Simulation summary

Within GW (G0W0@r2SCAN), CaGe₄O₉ (C2, no. 5) is found to have a calculated minimum direct band gap of 6.11 eV, a QP weight at the VBM of 0.78, a quasi-particle pole strength at the conduction band bottom of 0.85, a calculated Eg (with SOC) of 6.11 eV and a calculated minimum vertical band gap in the presence of SOC of 6.11 eV.

Ag₈Se₂S (Cm, no. 8) was studied in DFT-HSE06, where its calculated minimum direct band gap equals 0.67 eV and its calculated Eg (with SOC) equals 0.45 eV.

Measurements on HgI2 (P42/nmc) find a band gap of 2.13 eV (tetragonal, 298 K) and a band gap of 2.15 eV (tetragonal). Within DFT-HSE06, α-HgI2 (P42/nmc) is found to have a calculated minimum direct band gap of 2.05 eV, a calculated Eg (with SOC) of 1.71 eV and a calculated minimum vertical band gap in the presence of SOC of 1.71 eV.

Pb₂Se₅ (P1, no. 1) was studied in DFT-HSE06, where its calculated minimum direct band gap equals 0.96 eV, its calculated Eg (with SOC) equals 0.60 eV and its calculated minimum vertical band gap in the presence of SOC equals 0.84 eV.